Calculations on LaMgAl4 [F-43m] with r2SCAN yield a crystal density of 3.60 g cm⁻³, an E_compound − E_competing phases of 116 meV atom⁻¹, an energy of cohesion of 3.54 eV per atom and an electronic density of states at the Fermi level N(EF) of 1.07 per eV per atom. Calculations on Cu2HgSnTeSe3 [Cm] with r2SCAN+rVV10 yield a crystal density of 6.58 g cm⁻³, an E_compound − E_competing phases of 30 meV atom⁻¹ and an energy of cohesion of 3.16 eV per atom. With r2SCAN+rVV10, we obtain for Au3In20MoSe32 [Cm] a crystal density of 5.85 g cm⁻³, an E_compound − E_competing phases of 86 meV atom⁻¹, an energy of cohesion of 3.36 eV per atom and an electronic density of states at the Fermi level N(EF) of 0.00 per eV per atom. Calculations on Cu2GaSe3 [Cc] with HSE06 yield a crystal density of 5.57 g cm⁻³ and an E_compound − E_competing phases of 42 meV atom⁻¹. Calculations on KGe3P3 [Pmc2_1] with r2SCAN yield a crystal density of 3.23 g cm⁻³, an E_compound − E_competing phases of -3 meV atom⁻¹ and an energy of cohesion of 3.49 eV per atom. As measured, KNbO3 (Amm2) has a density of 4.617 g/cm³ (orthorhombic). Calculations on orthorhombic perovskite potassium niobate with r2SCAN+rVV10 yield a crystal density of 4.65 g cm⁻³, an E_compound − E_competing phases of -90 meV atom⁻¹ and an energy of cohesion of 6.08 eV per atom. Calculations on U2Ir3Ga [P63/mmc] with r2SCAN yield a crystal density of 17.70 g cm⁻³, an E_compound − E_competing phases of -36 meV atom⁻¹, an energy of cohesion of 6.61 eV per atom and an electronic density of states at the Fermi level N(EF) of 0.84 per eV per atom. Calculations on double perovskite barium manganese tungstate with r2SCAN+U yield a crystal density of 7.28 g cm⁻³ and an E_compound − E_competing phases of -59 meV atom⁻¹. With r2SCAN+rVV10, we obtain for Hg2GeTe4 [I-4] a crystal density of 7.17 g cm⁻³, an E_compound − E_competing phases of -17 meV atom⁻¹ and an energy of cohesion of 2.35 eV per atom. Calculations on Ti3ZnN [Cmcm] with r2SCAN yield a crystal density of 5.48 g cm⁻³, an E_compound − E_competing phases of -25 meV atom⁻¹, an energy of cohesion of 5.07 eV per atom and an electronic density of states at the Fermi level N(EF) of 0.66 per eV per atom. Calculations on Nb5V2 [I4/mmm] with PBEsol yield a crystal density of 8.27 g cm⁻³, an E_compound − E_competing phases of 69 meV atom⁻¹ and an electronic density of states at the Fermi level N(EF) of 1.54 per eV per atom. With r2SCAN+rVV10, we obtain for AgAlSiTe4 [I-4] a crystal density of 5.26 g cm⁻³, an E_compound − E_competing phases of -7 meV atom⁻¹ and an energy of cohesion of 3.38 eV per atom. With r2SCAN, we obtain for GdZrSb [I4/mmm] a crystal density of 7.92 g cm⁻³, an E_compound − E_competing phases of 5 meV atom⁻¹, an energy of cohesion of 5.01 eV per atom and an electronic density of states at the Fermi level N(EF) of 0.84 per eV per atom. Calculations on YB2C2 [P4/mbm] with r2SCAN+rVV10 yield a crystal density of 4.41 g cm⁻³, an E_compound − E_competing phases of -50 meV atom⁻¹, an energy of cohesion of 7.03 eV per atom and an electronic density of states at the Fermi level N(EF) of 0.18 per eV per atom. In experiments on CuInGeS4 (tetragonal), the density is 4.0777 g/cm³ (calculated from lattice parameters, X-ray). Calculations on CuInGeS4 [I-4] with r2SCAN yield a crystal density of 4.04 g cm⁻³, an E_compound − E_competing phases of -4 meV atom⁻¹ and an energy of cohesion of 3.67 eV per atom. With r2SCAN+rVV10, we obtain for YFe2SiC [Cmcm] a crystal density of 5.94 g cm⁻³, an E_compound − E_competing phases of -14 meV atom⁻¹, an energy of cohesion of 5.81 eV per atom and an electronic density of states at the Fermi level N(EF) of 0.36 per eV per atom.